DFT results

HSE06 hybrid DFT run on Ca2CdPBi [#36], -2.25% axial strain along [100] at fixed cross-section finished: mean nearest-neighbor separation = 2.848 Å, smallest first-neighbour distance of cadmium = 2.672 Å, longest center-to-vertex distance in the Cd coordination polyhedron = 2.842 Å
DFT (PBEsol) run on Ba3Sc4O9 [#148], (0001) biaxial strain, ε∥ = -3%, ε⊥ = 0 finished: mean nearest-neighbor separation = 2.147 Å, smallest first-neighbour distance of scandium = 2.017 Å, longest center-to-vertex distance in the Sc coordination polyhedron = 2.181 Å
r2SCAN meta-GGA run on Hf2TiO [#9], with the lattice vectors of Hf2ZrO finished: mean nearest-neighbor separation = 2.227 Å, mean Ti-site bond distance (CN = 2) = 2.201 Å
DFT (PBEsol) run on Mn8Cr [I4/mmm], on the lattice of V8Cr (remark: doubtful) finished: mean nearest-neighbor separation = 2.516 Å, mean first-shell distance at the Mn site = 2.656 Å